| Formula | Symmetry | Theory | Remark | Result |
|---|---|---|---|---|
| Mg3HgS4 | #215 | evGW@r²SCAN | - | calculated band gap E_g 3.85 eV |
| ZrSn2Se6 | #164 | r²SCAN+D3(BJ) | without LO-TO splitting | ω_max(Γ) 262 cm-1 |